DFT results

substitutional F at the O site in amorphous InGaZnO4 quenched at 3 K/ps, host O site with Ga/Zn/Zn/In neighbours originally at 1.90/1.92/2.01/2.30 Å; r²SCAN (remark: a learned potential made the glass; not checked against measurements; one site in one model; a lower form of another sort isn't counted); transition level ε(1-/1+) measured down from the CBM -1.28 eV